When trigonal HfSiC2 (P3m1, No. 156) is calculated with DFT (PBEsol), the formation enthalpy is -0.10 eV per atom.
When trigonal ScGa2AlN4 (P3m1, No. 156) is calculated with WC, the formation enthalpy is -1.01 eV per atom.
When monoclinic AlB4N4Sb (Cm, No. 8) is calculated with rev-vdW-DF2, the formation enthalpy is -0.47 eV per atom.
When tetragonal PbTiO2Te (P4/mmm, No. 123) is calculated with r2SCAN meta-GGA, the formation enthalpy is -1.44 eV per atom.
When tetragonal PbAl2SnO6 (P4/mmm, No. 123) is calculated with r2SCAN meta-GGA, the formation enthalpy is -2.03 eV per atom.
We ran DFT (PBE) on orthorhombic SnHf3C2Ge2 (Pmm2, No. 25) (remark: doubtful: it includes the strain energy of another functional's geometry) and found that its formation enthalpy is 0.10 eV per atom.
When hexagonal PdAgSn2Al2 (P-6m2, No. 187) is calculated with DFT (PBEsol) (remark: doubtful: it includes the strain energy of another functional's geometry), the formation enthalpy is -0.08 eV per atom.
When hexagonal In2SeS (P-6m2, No. 187) is calculated with DFT-LDA (remark: doubtful: it includes the strain energy of another functional's geometry), the formation enthalpy is -0.52 eV per atom.
When cubic CuRh2P2I2 (F-43m, No. 216) is calculated with r2SCAN meta-GGA (remark: doubtful: it includes the strain energy of another functional's geometry), the formation enthalpy is -0.22 eV per atom.
We ran DFT (PBE) on rhombohedral Sc4AlN5 (R-3m, No. 166) (remark: doubtful: it includes the strain energy of another functional's geometry) and found that its formation enthalpy is -1.79 eV per atom.
When spinel MgGa2O4 is calculated with DFT (PBE), the formation enthalpy is -2.13 eV per atom.
When hexagonal CuSe (P63mc, No. 186) is calculated with PBE+D3(BJ), the formation enthalpy is -0.04 eV per atom. Experimentally, CuSe (P63/mmc) has a formation enthalpy of -39.5 kJ/mol (298 K).
We ran DFT (PBE) on cubic CoNi3Si8 (Pm-3m, No. 221) and found that its formation enthalpy is -0.41 eV per atom.
We ran RPBE on hexagonal Mg2SiO4 (P63mc, No. 186) (remark: doubtful: it includes the strain energy of another functional's geometry) and found that its formation enthalpy is -2.17 eV per atom. Measurements on Mg2SiO4 (forsterite, Pnma) find a formation enthalpy of -2172 kJ/mol (298 K, high-temperature solution calorimetry).
We ran DFT (PBE) on orthorhombic HfZrTiN3 (Imm2, No. 44) (remark: doubtful: it includes the strain energy of another functional's geometry) and found that its formation enthalpy is -1.82 eV per atom.
We ran r2SCAN meta-GGA on monoclinic In4TeSe2S (Cm, No. 8) and found that its formation enthalpy is -0.51 eV per atom.
When tetragonal YInN2 (P4/mmm, No. 123) is calculated with DFT (PBE) (remark: doubtful: it includes the strain energy of another functional's geometry), the formation enthalpy is -0.66 eV per atom.
When trigonal Pb3C2Ge (P3m1, No. 156) is calculated with DFT (PBE), the formation enthalpy is 1.18 eV per atom.
When monoclinic Pd2GeSi (P21, No. 4) is calculated with vdW-DF-cx (remark: doubtful: it includes the strain energy of another functional's geometry), the formation enthalpy is -0.37 eV per atom.
When trigonal Sn2GeSi (P3m1, No. 156) is calculated with LAK (remark: doubtful: it includes the strain energy of another functional's geometry), the formation enthalpy is 0.14 eV per atom.
We ran DFT (PBEsol) on trigonal In3GaP2As2 (P3m1, No. 156) and found that its formation enthalpy is -0.21 eV per atom.
When cubic Nb2CN (Fd-3m, No. 227) is calculated with PET-OMat-S (machine-learned potential), the formation enthalpy is -0.78 eV per atom.
We ran DFT (PBEsol) on cubic Rb2WCl6 (Fm-3m, No. 225) and found that its formation enthalpy is -1.47 eV per atom. When it is measured, the formation enthalpy is -1429 kJ/mol (single crystal, 298 K).
When monoclinic IrCuAl5 (Cm, No. 8) is calculated with SevenNet-l3i5 (machine-learned potential), the formation enthalpy is -0.42 eV per atom.
When orthorhombic AgIn3 (Immm, No. 71) is calculated with DFT-LDA (remark: doubtful: it includes the strain energy of another functional's geometry), the formation enthalpy is 0.04 eV per atom.
We ran PET-OMat-S (machine-learned potential) on monoclinic Ga4P3As (Cm, No. 8) and found that its formation enthalpy is -0.39 eV per atom.
We ran PBE+D3(BJ) on rhombohedral In5P2As2Sb (R3m, No. 160) and found that its formation enthalpy is -0.14 eV per atom.
We ran r2SCAN+rVV10 on rhombohedral Ru2CoIrSi8 (R3m, No. 160) (remark: doubtful: it includes the strain energy of another functional's geometry) and found that its formation enthalpy is -0.36 eV per atom.
When Sc2TaNbO8 (Immm) is calculated with r2SCAN meta-GGA, the formation enthalpy is -3.41 eV per atom.
We ran DFT (PBEsol) on trigonal Mg3Zn5O8 (P3m1, No. 156) (ordered, space group P3m1, 38% unlike pairs) and found that its formation enthalpy is -1.95 eV per atom.
When monoclinic Fe3CoNi8 (P2/m, No. 10) is calculated with r2SCAN meta-GGA (remark: doubtful: it includes the strain energy of another functional's geometry), the formation enthalpy is -0.10 eV per atom.
When monoclinic Y6AlGaN8 (C2/m, No. 12) is calculated with DFT-LDA (remark: doubtful: it includes the strain energy of another functional's geometry), the formation enthalpy is -1.69 eV per atom.